Computed values

| Crystal | Space group | Theory | Static k value |
|---|---|---|---|
| monoclinic CaPb2Br5Cl | No. 8 | DFT-PBEsol | 13 |